Computed values

Task: estimate the r²SCAN result for neutral Li_i in Si7C5 (Pm, #6) (supercell size: 24 atoms).
Answer: largest host-atom relaxation distance 0.244 Å

Q: What does r²SCAN give for a neutral vanadium self-interstitial in SrHfV2O8 (P-3m1, #164) (supercell size: 36 atoms)?
A: The largest host-atom relaxation distance is 0.840 Å.

Task: estimate the r²SCAN result for neutral Se_i in spinel MgIn2Se4 (supercell size: 28 atoms).
Answer: largest host-atom relaxation distance 0.773 Å

Task: estimate the r²SCAN result for neutral C_i in Ru5Rh (R32, #155) (supercell size: 24 atoms).
Answer: largest host-atom relaxation distance 0.120 Å

Task: estimate the r²SCAN result for neutral Mn_i in MgMnTeO6 (P312, #149) (supercell size: 27 atoms) (remark: not the ground state).
Answer: largest host-atom relaxation distance 2.089 Å

Task: estimate the r²SCAN result for neutral Ag_i in AgCu2BiF8 (I422, #97) (supercell size: 24 atoms).
Answer: largest host-atom relaxation distance 0.368 Å

Task: estimate the r²SCAN result for neutral V_Co (site 4 of 4) in Fe3Co4Pt2Ni (P4mm, #99) (supercell size: 40 atoms).
Answer: largest host-atom relaxation distance 0.098 Å

Task: estimate the r²SCAN result for neutral H_i in Hf5Al11 (P4mm, #99) (supercell size: 32 atoms).
Answer: largest host-atom relaxation distance 0.090 Å

Q: What does r²SCAN give for neutral V_Ag (next to 6 Ag, 1 Al and 7 Mg) in Mg3Ag4Al (R-3m, #166) (supercell size: 32 atoms)?
A: The largest host-atom relaxation distance is 0.120 Å.

Q: What does HSE give for neutral Zn_i in Be3ZnS2Se2 (Cmm2, #35) (supercell size: 32 atoms)?
A: The largest host-atom relaxation distance is 1.978 Å.

Task: estimate the r²SCAN result for neutral O_i in B1 TaC (supercell size: 32 atoms).
Answer: largest host-atom relaxation distance 0.369 Å

Task: estimate the r²SCAN result for a neutral Pd interstitial in Ba5Pd2Bi (Fmmm) (32-atom cell).
Answer: largest host-atom relaxation distance 0.840 Å

Q: What does r²SCAN give for a neutral B interstitial in RuPtO4 (P21/c) (24-atom cell)?
A: The largest host-atom relaxation distance is 0.441 Å.

Task: estimate the GGA-PBEsol result for neutral Pb_i in Pb7SSe2Te4 (P1, #1) (supercell size: 28 atoms) (remark: doubtful: the result may have an error that comes from the set-up or the analysis).
Answer: largest host-atom relaxation distance 3.316 Å

Q: What does r²SCAN give for neutral Y_i in YH2Cl (P6/mmm, #191) (supercell size: 32 atoms)?
A: The largest host-atom relaxation distance is 0.535 Å.

Task: estimate the r²SCAN result for a neutral H interstitial in Ga3Al5P2As6 (R3m) (48-atom cell).
Answer: largest host-atom relaxation distance 0.222 Å

Task: estimate the r²SCAN result for a neutral Pt interstitial in HfPtGe (Pnma) (24-atom cell).
Answer: largest host-atom relaxation distance 0.573 Å

Task: estimate the r²SCAN result for a neutral Li interstitial in LaBrI2 (P21/m) (32-atom cell).
Answer: largest host-atom relaxation distance 0.125 Å

Q: What does r²SCAN give for a neutral H interstitial in B-Ta2O5 (C2/c) (28-atom cell)?
A: The largest host-atom relaxation distance is 0.206 Å.

Task: estimate the HSE result for neutral F_i in Ge3PO4F3 (P1, #1) (supercell size: 33 atoms).
Answer: largest host-atom relaxation distance 0.847 Å

Task: estimate the r²SCAN result for a neutral Sr interstitial in SrPtAl6 (P4/mmm) (32-atom cell).
Answer: largest host-atom relaxation distance 0.262 Å

Task: estimate the r²SCAN result for neutral H_i in Ti2PBi (P6_3/mmc, #194) (supercell size: 32 atoms).
Answer: largest host-atom relaxation distance 0.250 Å

Task: estimate the r²SCAN result for a neutral Ga vacancy (next to 2 N) in Ga4NPAs2 (Amm2) (32-atom cell).
Answer: largest host-atom relaxation distance 0.576 Å

Task: estimate the GGA-PBEsol result for a neutral Sn interstitial in SnSi4CGe4 (I-4m2) (50-atom cell).
Answer: largest host-atom relaxation distance 2.789 Å